DFT results

Crystal, Space group, System, Theory, Calculated band-gap energy [eV]
Nb₃W₂Mo₂, Fmm2, -, GGA-PBEsol, 0.00
CdZnW2O8, P2, "+2.4% uniaxial strain along [100], other dimensions held", LDA, 2.85